Computed values

A hafnium interstitial defect (Hf_i) in Si (charge 0, spin 1, about C3v symmetry, nucleus: Si with 4 Si at 2.33 to 2.48 Å and 1 Hf at 2.82 Å, 2.82 Å from the atom with the most spin, mean of 3 alike) was studied in PBEsol on HSE06 geometries (remark: the ground state is unsure; sensitive to the k-mesh; the isotropic part lacks core polarization), where its isotropic ²⁹Si hyperfine coupling a equals 0.96 MHz and its axial ²⁹Si hyperfine coupling b (A∥ = a + 2b) equals -1.51 MHz.